Computed values

HSE gives technetium at the hafnium position in monoclinic hafnia [P2₁/c, monoclinic] (M_tot = 1 μ_B at q = -4, M_tot = 0 μ_B at q = -5) (remark: one charge is never the lowest (negative U); the host also self-traps holes; such energies were too low in their lab check) a vertical emission energy if radiative (hole capture at charge -5) of 4.24 eV.
r²SCAN gives the V_Si–O_C center in 4H-silicon carbide [P6₃mc, No. 186] (hk configuration, C(h) and Si(k) sites, total magnetic moment 2 μ_B for q = 0 and 1 μ_B for q = -1) (remark: such energies were too low in their lab check) a vertical emission energy if radiative (electron capture at charge 0) of 0.70 eV, a vertical photoionization energy (electron release from charge -1) of 1.29 eV, a vertical emission energy if radiative (hole capture at charge -1) of 1.32 eV and a vertical photoionization energy (hole release from charge 0) of 1.90 eV.
DD-r²SCAN gives Mg on Si's site next to a vacancy of N in beta-Si3N4 [P63/m] (on the N site with 3 Si neighbours at a mean 1.73 Å, net spin 0 μB at charge -1 and 1 μB at charge -2) (remark: such values missed their lab check) a vertical emission energy if radiative (electron capture at charge -1) of 1.06 eV, a vertical photoionization energy (electron release from charge -2) of 3.10 eV, a vertical emission energy if radiative (hole capture at charge -2) of 3.85 eV and a vertical photoionization energy (hole release from charge -1) of 5.90 eV.
HISS predicts that the V_N–V_Ga center in wurtzite gallium nitride (overall spin moment 1 μB when the defect charge is -1, 0 μB when it is -2) (remark: such values missed their lab check) has a vertical emission energy if radiative (electron capture at charge -1) of 1.06 eV, a vertical photoionization energy (electron release from charge -2) of 2.50 eV, a vertical emission energy if radiative (hole capture at charge -2) of 1.56 eV and a vertical photoionization energy (hole release from charge -1) of 3.00 eV.
r²SCAN gives Pt on Si's site in diamond cubic Si [Fd-3m] (net spin 1 μB at charge +1 and 0 μB at charge 0) (remark: the spin is unsure; such energies were too low in their lab check) a vertical emission energy if radiative (electron capture at charge +1) of 0.41 eV, a vertical photoionization energy (electron release from charge 0) of 0.66 eV, a vertical emission energy if radiative (hole capture at charge 0) of 0.11 eV and a vertical photoionization energy (hole release from charge +1) of 0.37 eV.
HISS gives the Os_Si defect in α-quartz silica (overall spin moment 2 μB when the defect charge is +2, 1 μB when it is +1) (remark: the spin is unsure; such values missed their lab check) a vertical emission energy if radiative (electron capture at charge +2) of 6.21 eV and a vertical photoionization energy (hole release from charge +2) of 2.76 eV.